Task: estimate the PBEsol result for cubic CaO$_3$Ti.
Answer: Poisson's ratio (Hill average) 0.255, longitudinal speed of sound in a polycrystal 9.210 km/s, transverse speed of sound in a polycrystal 5.281 km/s and elastic Debye temperature 776.9 K
In the lab, CaO3Ti (Pnma) shows a Debye temperature of 750 K (calorimetric, from low-temperature heat capacity). In the lab, CaO3Ti (orthorhombic, Pnma) shows a longitudinal speed of sound of 8.84 km/s (polycrystal) and a transverse speed of sound of 5.07 km/s (polycrystal). In the lab, CaO3Ti (perovskite, Pnma) shows a Poisson's ratio of 0.25.

Task: estimate the PBE result for cubic O$_3$PbZr (Pm$\bar{3}$m).
Answer: Poisson's ratio (Hill average) 0.282, longitudinal speed of sound in a polycrystal 5.813 km/s, transverse speed of sound in a polycrystal 3.200 km/s and elastic Debye temperature 432.2 K

Q: What does r²SCAN give for cubic CaF$_3$Tl?
A: The Poisson's ratio (Hill average) is 0.302, the longitudinal speed of sound in a polycrystal is 4.087 km/s, the transverse speed of sound in a polycrystal is 2.175 km/s and the elastic Debye temperature is 278.0 K.

Task: estimate the PBE+D3(BJ) result for AgF$_6$KSn (F$\bar{4}$3m).
Answer: Poisson's ratio (Hill average) 0.416, longitudinal speed of sound in a polycrystal 3.556 km/s, transverse speed of sound in a polycrystal 1.351 km/s and elastic Debye temperature 170.1 K

Q: What does LDA give for rock-salt ScN (Fm-3m)?
A: The Poisson's ratio (Hill average) is 0.190, the longitudinal speed of sound in a polycrystal is 10.00 km/s, the transverse speed of sound in a polycrystal is 6.184 km/s and the elastic Debye temperature is 916.5 K.
Experiment gives ScN (Fm-3m) a Debye temperature of 721 K.

Task: estimate the PBEsol result for Cd$_3$Te$_4$Zn (P$\bar{4}$3m).
Answer: Poisson's ratio (Hill average) 0.339, longitudinal speed of sound in a polycrystal 3.356 km/s, transverse speed of sound in a polycrystal 1.655 km/s and elastic Debye temperature 173.1 K

Q: What does PBE give for rock-salt PbSe (Fm-3m)?
A: The Poisson's ratio (Hill average) is 0.258, the longitudinal speed of sound in a polycrystal is 3.283 km/s, the transverse speed of sound in a polycrystal is 1.875 km/s and the elastic Debye temperature is 199.9 K.
In experiments on it, the Poisson's ratio is 0.29 (300 K, from measured sound speeds, ultrasonic pulse-echo), the longitudinal speed of sound is 3220 m/s (NaCl type), the transverse speed of sound is 1750 m/s (300 K, ultrasonic pulse-echo) and the Debye temperature is 156 K (0 K).

Q: What does PBE give for In (Fm-3m)?
A: The Poisson's ratio (Hill average) is 0.458.
In experiments on In (body-centered tetragonal, I4/mmm), the Poisson's ratio is 0.441 (293 K).

Q: What does r²SCAN give for Sn7Ge (P-43m)?
A: The Poisson's ratio (Hill average) is 0.256, the Vickers hardness (empirical estimate) is 4.038 GPa, the longitudinal speed of sound in a polycrystal is 3.824 km/s, the transverse speed of sound in a polycrystal is 2.191 km/s and the elastic Debye temperature is 224.4 K.

Task: estimate the PBEsol result for Al$_4$PSb$_3$ (P$\bar{4}$3m).
Answer: Poisson's ratio (Hill average) 0.275, Vickers hardness (empirical estimate) 4.805 GPa, longitudinal speed of sound in a polycrystal 5.129 km/s, transverse speed of sound in a polycrystal 2.857 km/s and elastic Debye temperature 316.3 K

Task: estimate the PBE result for Cu3Au-type Cu$_3$Pd.
Answer: Poisson's ratio (Hill average) 0.353, longitudinal speed of sound in a polycrystal 4.702 km/s, transverse speed of sound in a polycrystal 2.244 km/s and elastic Debye temperature 320.4 K
In the lab, Cu3Pd (disordered fcc (A1), Fm-3m) shows a Debye temperature of 323 K (calorimetric).

Task: estimate the WC result for Ga4As3P (P-43m).
Answer: Poisson's ratio (Hill average) 0.242, Vickers hardness (empirical estimate) 6.640 GPa, longitudinal speed of sound in a polycrystal 5.124 km/s, transverse speed of sound in a polycrystal 2.989 km/s and elastic Debye temperature 349.4 K